| Formula | Symmetry | System | Functional | Remark | Result |
|---|---|---|---|---|---|
| IrLa2 (10-10) | P-3m1, trigonal | 3.6 Å slab | PBEsol | - | vacuum work function 2.90 eV |
| HfNb2O8Ti (100) | Imm2, orthorhombic | 10.1 Å slab | HSE06 | doubtful: a label or description may not fit the structure that was computed | vacuum work function 3.82 eV |
| HfTiSe3Te | P21/m | neutral Se interstitial, 24-atom cell | EV93 | - | D(E) averaged from about 0.4 eV below to about 0.4 eV above E_F 0.307 states/eV per atom |
| N2Sc4Se3 | C2/m, monoclinic | - | HSE06 | - | calculated VBM–CBM gap 2.25 eV |